Computed values

ordered Mg₀.₅Cd₀.₅Se in R3̄m | PET-MAD-S 1.6 (machine-learned potential) | heat of formation -1.0 eV atom⁻¹